DFT results

r2SCAN gives interstitial Si diffusion in Ta2AlC (tantalum aluminum carbide) [#194] a local magnetic moment on Si in the most stable configuration of 0 Bohr magnetons, a relaxation volume in the lowest-energy state of 9.4 Å3, a shortest Si–Al interatomic distance in the most stable configuration of 2.33 Å and a shortest Si–Ta interatomic distance in the most stable configuration of 2.76 Å.